First-principles data

1. HfTaW14 (Cmmm): r²SCAN plasma frequency 5.97 eV, rms Fermi velocity 7.90 ×10⁵ m/s, resistivity times mean free path 12.0 ×10⁻¹⁶ Ω m², lowest plasma frequency 5.90 eV, highest plasma frequency 6.05 eV, resistivity times mean free path along best axis 11.5 ×10⁻¹⁶ Ω m²
2. AgAu3Zn (P-1, #2): r²SCAN plasma frequency 7.26 eV, rms Fermi velocity 11.7 ×10⁵ m/s, resistivity times mean free path 11.3 ×10⁻¹⁶ Ω m², lowest plasma frequency 6.83 eV, highest plasma frequency 7.61 eV, resistivity times mean free path along best axis 9.88 ×10⁻¹⁶ Ω m²
3. CaIrIn5 (P4/mmm, #123): r²SCAN plasma frequency 4.72 eV, rms Fermi velocity 7.79 ×10⁵ m/s, resistivity times mean free path 18.3 ×10⁻¹⁶ Ω m², lowest plasma frequency 4.37 eV, highest plasma frequency 4.88 eV, resistivity times mean free path along best axis 16.9 ×10⁻¹⁶ Ω m²
4. TaNb2Au (Cmmm, #65): r²SCAN plasma frequency 5.31 eV, rms Fermi velocity 5.29 ×10⁵ m/s, resistivity times mean free path 10.2 ×10⁻¹⁶ Ω m², lowest plasma frequency 4.56 eV, highest plasma frequency 5.87 eV, resistivity times mean free path along best axis 7.80 ×10⁻¹⁶ Ω m²
5. Sr2Pd3Zn2 (C2/m, #12): r²SCAN plasma frequency 4.62 eV, rms Fermi velocity 6.56 ×10⁵ m/s, resistivity times mean free path 15.8 ×10⁻¹⁶ Ω m², lowest plasma frequency 3.53 eV, highest plasma frequency 5.31 eV, resistivity times mean free path along best axis 12.8 ×10⁻¹⁶ Ω m²
6. Sc6SiAs2Te3 (C2/m, #12): r²SCAN plasma frequency 3.44 eV, rms Fermi velocity 5.20 ×10⁵ m/s, resistivity times mean free path 22.6 ×10⁻¹⁶ Ω m², lowest plasma frequency 2.56 eV, highest plasma frequency 3.90 eV, resistivity times mean free path along best axis 17.8 ×10⁻¹⁶ Ω m²
7. Ni2Rh3Pt3 (Pmmm): r²SCAN plasma frequency 6.09 eV, rms Fermi velocity 4.36 ×10⁵ m/s, resistivity times mean free path 6.49 ×10⁻¹⁶ Ω m², lowest plasma frequency 6.02 eV, highest plasma frequency 6.22 eV, resistivity times mean free path along best axis 6.17 ×10⁻¹⁶ Ω m²
8. CaNiO3 (I4/mcm, #140): r2SCAN+U plasma frequency 2.98 eV, rms Fermi velocity 3.94 ×10⁵ m/s, resistivity times mean free path 23.6 ×10⁻¹⁶ Ω m², lowest plasma frequency 2.84 eV, highest plasma frequency 3.25 eV, resistivity times mean free path along best axis 23.3 ×10⁻¹⁶ Ω m²
9. BaAu11Sn (C2/m, #12): r²SCAN plasma frequency 4.32 eV, rms Fermi velocity 7.67 ×10⁵ m/s, resistivity times mean free path 21.2 ×10⁻¹⁶ Ω m², lowest plasma frequency 3.83 eV, highest plasma frequency 4.74 eV, resistivity times mean free path along best axis 17.9 ×10⁻¹⁶ Ω m²
10. CaPdIn2 (Cmcm, #63): r²SCAN plasma frequency 4.78 eV, rms Fermi velocity 7.04 ×10⁵ m/s, resistivity times mean free path 16.0 ×10⁻¹⁶ Ω m², lowest plasma frequency 4.12 eV, highest plasma frequency 5.36 eV, resistivity times mean free path along best axis 13.4 ×10⁻¹⁶ Ω m²
11. Sr3Pt4Sb4 (Immm): r2SCAN+rVV10 plasma frequency 3.27 eV, rms Fermi velocity 5.95 ×10⁵ m/s, resistivity times mean free path 29.7 ×10⁻¹⁶ Ω m², lowest plasma frequency 2.26 eV, highest plasma frequency 4.06 eV, resistivity times mean free path along best axis 21.6 ×10⁻¹⁶ Ω m²
12. Sc2TiAl9 (P4/mmm, #123): r²SCAN plasma frequency 5.00 eV, rms Fermi velocity 7.06 ×10⁵ m/s, resistivity times mean free path 16.2 ×10⁻¹⁶ Ω m², lowest plasma frequency 4.95 eV, highest plasma frequency 5.02 eV, resistivity times mean free path along best axis 15.5 ×10⁻¹⁶ Ω m²